At the r²SCAN+rVV10 level, Ag cluster with 5 atoms on Mo(110) (most stable 3D or vertical isomer) shows a shortest Ag-Ag distance within the cluster of 2.68 Å, a shortest distance to a surface Mo atom of 2.70 Å, a net Bader charge on the cluster of -0.89 e, a net Hirshfeld spin moment on the cluster of 0.0 μB and an adhesion energy against the free cluster frozen in this shape (positive if bound) of 9.02 eV.
According to r²SCAN + SOC, Sr<sub>3</sub>Tl<sub>5</sub> (space group #63) (structure optimized with r2SCAN, axes chosen so that c > a > b) has a mean Fermi velocity of 3.29 ×10⁵ m/s.
According to r²SCAN + T-matrix and Boltzmann transport, aluminum vacancies in zinc blende AlP (space group #216) (q = -3, defect density 1×10²⁰ cm⁻³, RTA at 300 K, without phonon-carrier scattering) (remark: this method missed its lab check on dopants that give free carriers; the defect's scattering is probably a little low; the change in the bonds probably reaches beyond the atoms calculated; a lower structure may have been missed; this charge state may not be the stable one) has a phonon frequency (below which 50% of the heat is carried) of 2.1 THz and a phonon mean free path (below which 50% of the heat is carried) of 290 nm.
According to harmonic transition-state theory on rev-vdW-DF2, H<sub>2</sub>O(ads) → OH(ads) + H(ads) on Si-terminated IrSi(011) (axes b < a < c) (remark: this method missed its lab check on barriers) has a log10 of the forward rate constant in s⁻¹ (200 °C) of 11.5, a log10 of the forward rate constant in s⁻¹ (300 °C) of 11.6, a log10 of the forward rate constant in s⁻¹ (400 °C) of 11.7, a log10 of the backward rate constant in s⁻¹ (300 °C, per site at unit coverages) of 3.2 and a log10 of the reaction probability per collision from the gas (300 °C) of 0.0.